β-Si3N4(0001) with 6.0 NH2 and 6.0 NH per nm², band of the symmetric N-H stretch of NH2 bonded to Hf (the lower in wavenumber of 2 such; one mode per cell) at the reacting site before the step N-HfCl(NH2)2* + NH3 → N-Hf(NH2)3* + HCl (earlier: HfCl4 binds at N-H and loses Cl as HCl, then NH3 replaces the grafted group's Cl with NH2, releasing HCl (twice)), 1.5 nm² cell by DFT-PBEsol (remark: such values missed their lab check in r2SCAN+rVV10) → harmonic vibrational frequency 3344 cm⁻¹
atomic F adsorbed on Ru/Si-terminated CsCl-type RuSi(110) precovered with 3.1 Cl per nm², 0.97 nm² cell by rev-vdW-DF2 → shortest interfacial F–Si bond, adsorbate F to surface Si 1.63 Å
ZnO(10-10) (wurtzite), hydroxylated, with 3.0 terminal OH/nm², 3.0 bridging OH/nm² and 3.0 H2O/nm², C atom (in C9H21O3Ti; bonded to H, O and 2 C; one of 3 alike) of the adsorbed product of the step O-H* + Ti(OiPr)4 → O-Ti(OiPr)3* + iPrOH, coverage 0.75 per nm² by r²SCAN ΔSCF on r²SCAN+rVV10 geometries (remark: its lab check passed, but had no case like this; the product may have lower forms) → C 1s BE (vs. E_vac of the adsorbate-free surface, one-point calibration to experiment) 291.16 eV
amorphous ternary oxide containing indium and zinc in a mole ratio of 2 to 1, O atom (bonded to 3 In and 1 Zn; 3.01 Å from the defect) at interstitial H (charge -1; as a hydroxyl; nearest metals In at 2.2 Å, In at 2.5 Å, Zn at 2.5 Å, In at 2.9 Å and Zn at 3.2 Å) by DFT-r2SCAN (remark: not checked against measurements; a learned potential made the glass; it may ionize in a larger cell; metals trap two of the electrons, and in HSE06 such forms are almost never as stable as charge +1; without the cell's charged background, about 0.2 eV higher per unit of positive charge; with the core hole its sign may differ) → O 1s XPS binding energy shift (initial-state approximation) referenced to the mean of all O sites in the defect-free film -0.22 eV, O 1s binding energy shift in the initial-state approximation, relative to the same atom without the defect 0.10 eV
C-site B complexed with H in the vicinity of the interface between SiO2 and basal-plane 4H-SiC, 3.8 Å into the 4H-SiC from interface 1, the Si face, (0001), of 4H-SiC against SiO2 by DFT-r2SCAN (remark: one site in one model; not checked against measurements) → energy gained by moving H from an interstitial site 7.0 Å into 4H-SiC to the bound site, E_F at the valence-band edge of 4H-SiC 1.27 eV, hydrogen binding energy (> 0 if bound) relative to the interstitial 7.0 Å within 4H-SiC, E_F at mid-gap of 4H-SiC 1.66 eV
Si-I, Pt_{Si}-B_{Si} pair, net spin 0 μB at charge +1 and 1 μB at charge 0 by DFT-r2SCAN (remark: such values missed their lab check) → emission FWHM at 0 K for electron capture in charge state +1 0.09 eV, full width at half maximum of the emission band at 0 K for hole capture at charge 0 0.07 eV
zincblende Si0.5Ge0.5, point defect Hg_{Si}, an ordered alloy, charge 0, spin 1, about C3v symmetry, nucleus: Si with 4 Ge at 2.39 to 2.41 Å, 2.39 Å from the atom with the most spin, mean of 6 alike by r²SCAN on HSE06 geometries (remark: the ground state is unsure; the isotropic part lacks core polarization) → ²⁹Si isotropic hyperfine coupling constant -3.83 MHz, axial spin-dipolar term b of the ²⁹Si A-tensor (A∥ = a_iso + 2b) -1.84 MHz
siloxane-terminated α-quartz SiO2(0001), bare, etch step (*O)2SiF2 + HF(g) → (*O)SiF3 + *OH (HF breaking the Si-O back bond; once the site has reacted with 2 HF), 1.44 nm² cell by transition-state theory on rev-vdW-DF2//r²SCAN+rVV10 (remark: r2SCAN+rVV10 missed its lab check on barriers) → log10 reaction rate (s⁻¹ per free site, from gas, 1 Torr, 25 °C) -7.2, log10 reaction rate (s⁻¹ per free site, from gas, 1 Torr, 250 °C) -3.4, log10 reaction rate (s⁻¹ per free site, from gas, 1 Torr, 600 °C) -1.3, log10 of the rate constant in s⁻¹ for reaction from the adsorbed state at 25 °C -1.3, log10 of the rate constant in s⁻¹ for reaction from the adsorbed state at 250 °C 3.8
CHCCHCHCCH2C* fragmentation step giving CHCCHCHC* + CH2C* on an Ir(100) slab by harmonic transition-state theory on r²SCAN+rVV10//rev-vdW-DF2 (remark: the same calculation in rev-vdW-DF2 missed its lab check on barriers) → log10 of the forward rate coefficient in s⁻¹ at 200 °C 1.4, log10 of the forward rate coefficient in s⁻¹ at 300 °C 3.6, log10 of the forward rate coefficient in s⁻¹ at 400 °C 5.2, lg(k_rev/s⁻¹) at 300 °C, site-normalised, unit coverages 3.4
amorphous ternary oxide containing gallium and zinc in a mole ratio of 2 to 1, O atom (neighbours Ga at 1.93 Å (which has 4 O), Ga at 2.01 Å (4 O), Zn at 2.10 Å (4 O), Zn at 2.12 Å (4 O); 2.54 Å from the defect) at an O vacancy (charge +2; the missing O was bonded to 2 Ga and 1 Zn; nearest metals Ga at 2.0 Å, Ga at 2.4 Å, Zn at 2.9 Å, Ga at 3.0 Å and Zn at 3.7 Å), 1 eV broadening, energy scale calibrated to ZnO's measured peak by r²SCAN with a full core hole (remark: such values missed their lab check; a learned potential made the glass; includes a lasting rearrangement of the glass) → onset energy of the oxygen K-edge NEXAFS spectrum at the 0.25 Mb level 532.76 eV, O K-edge XAS centroid (528–548 eV) 538.36 eV, E_peak (O K-edge XAS, peak 1 of 3) 533.9 eV, energy position of oxygen K-edge XANES peak 2 of 3 537.1 eV, oxygen K-edge NEXAFS peak position (3rd peak out of 3) 543.5 eV
diamond (C), V_{C}-Al_{C} pair, net spin 2 μB at charge -1 and 1 μB at charge -2 by DD-r²SCAN → (-/2-) defect level above the top of the valence band 2.94 eV, (-/2-) defect level below the bottom of the conduction band 2.64 eV
amorphous ternary oxide containing indium and gallium in a mole ratio of 1 to 5, O atom (bonded to 3 Ga; 3.25 Å from the defect) at an O vacancy holding one H (charge -1; as H on metal; the missing O was bonded to 3 Ga; nearest metals Ga at 1.4 Å, Ga at 1.9 Å, Ga at 2.0 Å, Ga at 3.2 Å and Ga at 3.5 Å) by DFT-r2SCAN (remark: such values missed their lab check; a learned potential made the glass; metals trap two of the electrons, and in HSE06 such forms are almost never as stable as charge +1; the sign means little, as η is near 1) → ¹⁷O QCC (C_Q) -2.50 MHz, asymmetry η_Q of the quadrupole coupling tensor 0.94
bare monoclinic HfO2(-111), N atom (bonded to 3 F, and to Hf of the surface) of intact adsorbed NF3, coverage 0.76 per nm² by r²SCAN ΔSCF on r²SCAN+rVV10 geometries (remark: not checked against measurements; at best metastable, as a reacted form is lower; less sure, as electrons probably drifted into a level that the hole pulls down) → N 1s binding energy shift relative to N bonded to 3 F in gas-phase NF3 -1.46 eV, screening contribution to the N 1s binding energy shift with respect to N bound to 3 F atoms in gaseous NF3 -2.51 eV
hexagonal GeO2, Y_{Ge}-Al_{Ge} pair, charge -1, spin 1/2, about C1 symmetry, nucleus: O with 1 Al at 1.72 Å and 1 Ge at 1.72 Å, 2.63 Å from the atom with the most spin by DFT-HSE06 → ¹⁷O isotropic hyperfine coupling constant -0.34 MHz, axial component of the ¹⁷O hyperfine tensor, (A∥ − A_iso)/2 -6.81 MHz, quadrupolar coupling constant χ of oxygen-17 -6.26 MHz, asymmetry of the EFG tensor 0.27, site spin magnetisation (Voronoi-cell integration) 0.035 electrons, N_p↑ − N_p↓ in the atom's PAW sphere 0.033 electrons
amorphous mixed oxide of indium, gallium and zinc in the atomic proportions 2:3:1, O atom (bonded to 2 In and 2 Zn; 2.46 Å from the defect) at interstitial H (charge -1; as H on metal; nearest metals Zn at 1.7 Å, Ga at 2.0 Å, In at 2.2 Å, In at 2.3 Å and Zn at 2.9 Å) by DFT-r2SCAN (remark: such values missed their lab check; a learned potential made the glass; usually not the lowest form at this charge) → ¹⁷O QCC (C_Q) 1.67 MHz, asymmetry η_Q of the quadrupole coupling tensor 0.22
reaction Ru(C2H5)Cp(CO)2* + O* → Ru(C2H5)(CO)2* + cyclo[CH(O)CHCHCHCH]* on Ru(0001) precovered with 5.0 O per nm², 1.59 nm² cell by optB88-vdW//rev-vdW-DF2 (remark: the same calculation in rev-vdW-DF2 missed its lab check on clean surfaces' barriers; the barrier may be too high, as the path starts above the reactants' lowest state; only an estimate, as no saddle converged; the clean surface's cell may differ in width; the clean surface's value is doubtful) → TS energy shift, covered minus clean surface, gas-referenced 1.24 eV